CoAuCuBi3 in P-3m1, -1.6% biaxial strain in the (11-20) plane
functional: r²SCAN
D(E) averaged from about 0.4 eV below to about 0.4 eV above E_F: 0.595 states/eV per atom
ΔE vs. the undeformed cell: 4.297 meV atom⁻¹
avg. in-plane stress (+ = tension): -1.932 GPa

Pt3Ni2CuAl6 in Cmmm, #65
functional: LAK
D(E) averaged from about 0.4 eV below to about 0.4 eV above E_F: 0.341 states/eV per atom

Sc3Co2Ga in P4/mmm, #123, alternating spin-up and spin-down (100) planes
functional: GGA-PBEsol
D(E) averaged from about 0.4 eV below to about 0.4 eV above E_F: 0.626 states/eV per atom
largest single-site spin moment (m_max): 0.083 μB
relative energy (reference: run with ferromagnetic initial moments): 8.09 meV per Co atom

Ti3V3MoCo in R3, #146
functional: GGA-PBEsol
D(E) averaged from about 0.4 eV below to about 0.4 eV above E_F: 1.208 states/eV per atom
energy relative to the R-3 ordering: 15.83 meV atom⁻¹

TiSb4 in Ibam, #72, with the lattice vectors of TiBi4
functional: r2SCAN+D3(BJ)
D(E) averaged from about 0.4 eV below to about 0.4 eV above E_F: 0.590 states/eV per atom

cobalt dinitride in P21/c, #14, with the lattice vectors of IrN2
functional: GGA-PBEsol
D(E) averaged from about 0.4 eV below to about 0.4 eV above E_F: 0.562 states/eV per atom
electron spin polarization in an energy window around E_F: -22.34 %
largest single-site spin moment (m_max): 0.649 μB

HfNbSe4 in P-3m1, #164
functional: HSE06
D(E) averaged from about 0.4 eV below to about 0.4 eV above E_F: 0.299 states/eV per atom

Pd2AlSn in P21/c, #14, under uniaxial strain of -2.4% in the [001] direction, other dimensions fixed
functional: GGA-PBEsol
remark: doubtful
D(E) averaged from about 0.4 eV below to about 0.4 eV above E_F: 0.265 states/eV per atom
ΔE vs. the undeformed cell: 5.999 meV atom⁻¹

Ti8Fe6IrPt in I4/mmm, #139
functional: LDA
D(E) averaged from about 0.4 eV below to about 0.4 eV above E_F: 0.865 states/eV per atom

Nb6ON5 in I4/mmm
functional: GGA-PBEsol
D(E) averaged from about 0.4 eV below to about 0.4 eV above E_F: 0.597 states/eV per atom

Ti3VC2P2 in P-3m1, +2.4% uniaxial strain along [0001]
functional: HSE06
D(E) averaged from about 0.4 eV below to about 0.4 eV above E_F: 0.342 states/eV per atom
ΔE vs. the undeformed cell: 6.928 meV atom⁻¹
uniaxial stress (tension positive): 7.399 GPa

Fe5PdNi6 in Immm, #71
functional: LDA (VWN)
D(E) averaged from about 0.4 eV below to about 0.4 eV above E_F: 0.928 states/eV per atom
electron spin polarization in an energy window around E_F: -33.27 %
largest single-site spin moment (m_max): 2.683 μB

Cu3MnO4 in Cmmm, #65
functional: GGA-PBEsol
D(E) averaged from about 0.4 eV below to about 0.4 eV above E_F: 0.656 states/eV per atom
electron spin polarization in an energy window around E_F: -23.71 %
largest single-site spin moment (m_max): 2.375 μB

K2VBr6 in Fm-3m, #225, alternating spin-up and spin-down (111) planes
functional: mBEEF
D(E) averaged from about 0.4 eV below to about 0.4 eV above E_F: 0.371 states/eV per atom
largest single-site spin moment (m_max): 1.284 μB

R-phase NiTi in P-3, #147, -1% strain applied along the [0001] axis
functional: r²SCAN
D(E) averaged from about 0.4 eV below to about 0.4 eV above E_F: 1.091 states/eV per atom
ΔE vs. the undeformed cell: 0.436 meV atom⁻¹
uniaxial stress (tension positive): -0.983 GPa

TaNb2SiC4 in P3m1, P3m1 order with 30% unlike pairs
functional: GGA-PBEsol
D(E) averaged from about 0.4 eV below to about 0.4 eV above E_F: 0.410 states/eV per atom
energy per atom referenced to the P3m1-ordered phase with 40% unlike pairs: -4.857 meV atom⁻¹